{"formula": "Hf2NSe", "sg": "P63/mmc, #194", "xc": "DFT (LDA)", "electronic density of states near the Fermi level (within about 0.2 eV) [states/eV per atom]": 0.402}
{"formula": "TlSiO3", "sg": "P-31m, #162", "xc": "DFT-r2SCAN", "formation energy from the elements [eV/atom]": -1.57}
{"formula": "Ta4Au", "sg": "Fmmm, #69", "xc": "EAM (force field)", "remark": "doubtful: it relaxed to a cell whose proportions differ from the given one's by over 8%", "bulk elastic modulus [GPa]": 168}
{"formula": "NbRuSi", "sg": "P-6m2, #187", "case": "+3% (10-10) biaxial strain, out-of-plane dimension fixed", "xc": "rev-vdW-DF2", "frequency of the lowest Γ-point optical mode (negative values denote imaginary frequencies) [cm^-1]": 113.3}
{"formula": "BaMgAu", "sg": "P4/nmm", "xc": "DFT-r2SCAN", "electronic density of states near the Fermi level (within about 0.2 eV) [states/eV per atom]": 0.699}
{"formula": "Lu2Zr2O7", "sg": "C2/m, #12", "xc": "DFT-r2SCAN", "mass per unit volume [g/cm³]": 6.171, "nearest-neighbor distance averaged over all atoms [angstrom]": 2.015, "lattice parameter along the a axis [angstrom]": 6.856, "unit-cell parameter c [angstrom]": 5.538, "conventional-cell β [degrees]": 100.0, "mean distance d_avg of the 6 nearest atoms from the Lu site [angstrom]": 2.247}
{"formula": "Ba3Sb2O8", "sg": "R-3m, #166", "case": "biaxial ε∥ = +1.2%, (0001) plane", "xc": "DFT-HSE06", "frequency of the lowest Γ-point optical mode (negative values denote imaginary frequencies) [cm^-1]": -57.81}
{"formula": "ordered Mg0.75Cd0.25S", "sg": "R-3m, #166", "xc": "DFT (LDA)", "remark": "doubtful: it includes the strain energy of another functional's geometry", "formation energy from the elements [eV/atom]": -1.33}